## ordered MgTe0.75S0.25 (space group Cm, no. 8)
RS-DDH results
calculated electronic band gap: 3.14 eV

## Hg3Cd3S5Se (space group P3m1, no. 156)
GGA-PBEsol results
heat of formation: -0.42 eV per atom

## YSc2AlInN5 (space group Cm, no. 8)
GGA-PBEsol results
mean atomic volume: 11.6 Å3/atom

## ScIrSn (space group F-43m, no. 216)
MS2 results
mean atomic volume: 21.0 Å3/atom

## Hf2RuRh (space group Fm-3m, no. 225)
r²SCAN results
density ρ: 13.70 g/cm^3
nearest-neighbor distance averaged over all atoms: 2.806 Å
lattice constant a: 6.480 Å
average nearest-neighbor distance at the 8-coordinate Hf site: 2.806 Å

## B5PAsSb3 (space group R3m, no. 160), (10-10) biaxial strain, ε = +1.5%
HSE results
calculated lowest direct bandgap: 1.649 eV
E_strain: 6.683 meV/atom
average in-plane stress (σxx + σyy)/2 (tensile > 0): 4.420 GPa

## BaSrLa4Ca2O10 (space group I422, no. 97)
GGA-PBEsol results
me*: 0.74 mₑ

## InAlPSb (space group Pmm2, no. 25), P = 1 GPa
r²SCAN results
remark: without LO-TO splitting
maximum zone-center phonon frequency (no LO-TO splitting): 375 1/cm